Calculated properties

| Compound | Symmetry | Method | Bulk resistivity at room temperature [micro-ohm cm] | experimental value |
|---|---|---|---|---|
| Cu3Au-type InPt3 | - | r2SCAN meta-GGA | 21.6 | - |
| trigonal Al3CoRh2 | P-3m1, #164 | r2SCAN meta-GGA | 4.3 | - |
| Cu3Au-type Cu3Pt | - | DFT (PBEsol) | 3.4 | resistivity 2.7 μΩ cm (ordered L1_2, 298 K, phonon part only, residual resistivity subtracted) |
| SrPdGe3 | I4mm | r2SCAN meta-GGA | 21.4 | - |